At the r2SCAN level, double perovskite Ca$_{2}$FeOsO$_{6}$ shows a theoretical gap between filled and empty bands at the mesh's k-points, which can be wider than the band gap (0 if under 0.1 eV) of 1.01 eV.
According to PBE+U, Rb$_{2}$KNi$_{2}$F$_{7}$ (space group I4/mmm) has a theoretical gap between filled and empty bands at the mesh's k-points, which can be wider than the band gap (0 if under 0.1 eV) of 5.74 eV.
At the r2SCAN level, Na$_{3}$TlNi$_{4}$F$_{12}$ (space group Amm2) shows a theoretical gap between filled and empty bands at the mesh's k-points, which can be wider than the band gap (0 if under 0.1 eV) of 2.98 eV.
At the r2SCAN level, MgMnZr$_{2}$O$_{6}$ (space group R3) shows a theoretical gap between filled and empty bands at the mesh's k-points, which can be wider than the band gap (0 if under 0.1 eV) of 3.16 eV.
According to r2SCAN, NiFe2MoO6 (space group R3) has a theoretical gap between filled and empty bands at the mesh's k-points, which can be wider than the band gap (0 if under 0.1 eV) of 0.13 eV.
According to PBE, Hf$_{6}$Mn$_{16}$GeSi$_{6}$ (space group R3m) has a theoretical gap between filled and empty bands at the mesh's k-points, which can be wider than the band gap (0 if under 0.1 eV) of 0.00 eV.
According to PBE+U, K$_{14}$Mn$_{2}$O$_{9}$ (space group P$\bar{3}$) has a theoretical gap between filled and empty bands at the mesh's k-points, which can be wider than the band gap (0 if under 0.1 eV) of 0.97 eV.
At the PBE level, Ho$_{5}$Mn$_{3}$Ga$_{2}$ (space group I2$_{1}$3) (remark: 4f levels left out) shows a theoretical gap between filled and empty bands at the mesh's k-points, which can be wider than the band gap (0 if under 0.1 eV) of 0.00 eV.